Simulation summary

With r2SCAN+U, we obtain for K3Ag2PuBr9 in C2/m, #12 a magnetic moment per atom of 0.27 Bohr magnetons per atom.